DFT results

Task: estimate the r²SCAN molecular dynamics result for one impact of a neutral 25 eV Ne atom on bare Si(100) p(2x2) slab with tilted dimers (incident along the normal, aimed at a point 0.1 Å from the highest Si atom, on a line that passes 0.10 Å from Si at the top and 1.82 Å from Si 1.4 Å below the top, slab at 0 K, depths below the host's highest atom, negative above it) (remark: one trajectory, not a mean).
Answer: instantaneous separation r between the projectile and its nearest neighbour at 0.8 fs 3.28 Å, instantaneous separation r between the projectile and its nearest neighbour at 5.1 fs 2.63 Å, instantaneous separation r between the projectile and its nearest neighbour at 9.3 fs 1.99 Å, instantaneous separation r between the projectile and its nearest neighbour at 13.8 fs 1.39 Å, instantaneous separation r between the projectile and its nearest neighbour at 17.1 fs 1.16 Å and instantaneous separation r between the projectile and its nearest neighbour at 29.6 fs 2.55 Å

Task: estimate the r²SCAN molecular dynamics result for one impact of a neutral 5 eV Cl atom on amorphous SiO2 with 1.4 free OH groups per nm² (incident along the normal, on a line that passes 0.34 Å from O 0.6 Å below the top and 1.46 Å from Si 1.2 Å below the top, slab at 0 K, depths below the host's highest atom, negative above it) (remark: one trajectory, not a mean; a learned potential made the glass).
Answer: instantaneous separation r between the projectile and its nearest neighbour at 1.3 fs 3.34 Å, instantaneous separation r between the projectile and its nearest neighbour at 13.3 fs 2.71 Å, instantaneous separation r between the projectile and its nearest neighbour at 25.3 fs 2.09 Å, instantaneous separation r between the projectile and its nearest neighbour at 35.8 fs 1.82 Å, instantaneous separation r between the projectile and its nearest neighbour at 41.8 fs 1.92 Å and instantaneous separation r between the projectile and its nearest neighbour at 71.8 fs 1.93 Å

Q: What does r²SCAN molecular dynamics give for one impact of a neutral 50 eV Ar atom on chlorinated m-HfO2(-111) with 2.3 terminal Cl and 6.9 bridging Cl per nm² (incident along the normal, aimed at a point 0.1 Å from the highest Hf atom, on a line that passes 0.10 Å from Hf at the top and 1.27 Å from O 1.5 Å below the top, slab at 0 K, depths below the host's highest atom, negative above it) (remark: one trajectory, not a mean)?
A: The instantaneous separation r between the projectile and its nearest neighbour at 0.8 fs is 3.71 Å, the instantaneous separation r between the projectile and its nearest neighbour at 5 fs is 3.18 Å, the instantaneous separation r between the projectile and its nearest neighbour at 9.2 fs is 2.72 Å, the instantaneous separation r between the projectile and its nearest neighbour at 13.4 fs is 2.35 Å, the instantaneous separation r between the projectile and its nearest neighbour at 17.8 fs is 2.15 Å and the instantaneous separation r between the projectile and its nearest neighbour at 22.7 fs is 1.58 Å.